Simulation summary

When Ga2S2Te [I41md] is calculated with PBEsol (remark: doubtful), the lattice thermal conductivity along the c axis at 300 K is 3.015 W/(m K).

When intermetallic La4Sc [R-3m, #166] (pressure: 1 GPa) is calculated with HSE06, the density of states within about 0.2 eV of the Fermi level is 1.117 states/eV per atom.

We ran r2SCAN on RbIr2As2 [I4/mmm] and found that its density is 9.048 g/cm³, its mean distance to the nearest neighbour is 2.665 Å, its lattice constant a is 4.026 Å, its lattice constant c is 14.03 Å and its mean distance from the Rb site to its 16 nearest neighbours is 3.794 Å.

When intermetallic NbCo2Zn [Fm-3m, #225] ((001) in-plane biaxial strain of +2.4%, no out-of-plane cell relaxation) is calculated with HSE06, the magnetic moment is 0.80 μB per atom.

We ran HSE06 on Ta2CrFe [Fm-3m] (+3% biaxial strain in the (001) plane, other dimensions held) and found that its calculated band gap is 0.00 eV.

When Cu2CdSnS2Se2 [C2] (+0.75% biaxial strain in the (001) plane) is calculated with PBEsol (remark: without LO-TO splitting), the highest zone-center phonon is 314 cm⁻¹.

When Y2Sc2Se3S [Pm, #6] (-3% (001) biaxial strain) is calculated with LDA, the volume is 19.6 Å³ per atom.

We ran PET-OMat-S (machine-learned potential) on HgBe3S2Te2 [R3m, #160] and found that its formation energy is -0.53 eV per atom.

We ran PBEsol on lead cadmium tin selenide (PbCdSn2Se4) [Pmmm, #47] (shear strain of +3.38% between the [100] and [010] directions) (remark: without LO-TO splitting) and found that its highest zone-center phonon is 145 cm⁻¹.

We ran PBEsol on magnesium cadmium zinc oxide (Mg2CdZn2O5) [I-4m2, #119] and found that its lowest optical phonon at the zone centre (negative if imaginary) is 65.85 cm⁻¹.

When Al4SeS3Cl4 [P3m1, #156] is calculated with PET-OMAD-S+D3(BJ) (machine-learned potential), the elastic constant C44 is 6.12 GPa, the highest zone-centre vibration of the computed cell is 568.8 cm⁻¹, the energy of mixing from AlSCl and AlSeCl in the P3m1 structure is 1.758 meV/atom and the Poisson's ratio (Hill average) is 0.281.

We ran HSE06 on Fr2NaGaCl5F [I4mm, #107] (shear strain of +3.6% between the [110] and [001] directions) and found that its calculated smallest direct gap is 4.444 eV.